## clean Mo(110) compared with amorphous SiO₂ with an OH density of 4.1 nm⁻², initial uptake of MoCl5 after the inhibitor benzaldehyde (100 Pa; a layer with a one-molecule gap in each cell wherever it stays), gas-phase precursor at a pressure of 10 Pa
transition-state theory on optB88-vdW//r2SCAN+rVV10 (no better than guessing on published processes) results
remark: r2SCAN+rVV10 missed its lab check on sticking probabilities; first steps on ideal surfaces, not a film's selectivity; one patch of a glass that a learned potential made; the slab has a lower form; this approach missed its lab check on selectivity; uptake on Mo(110) may be too high; uptake on SiO2 may be too low
orders of magnitude by which uptake on Mo(110) is faster than on SiO₂ at 250 °C: 0.0
orders of magnitude by which uptake on Mo(110) is faster than on SiO₂ at 400 °C: 0.4
orders of magnitude by which uptake on Mo(110) is faster than on SiO₂ at 550 °C: 1.0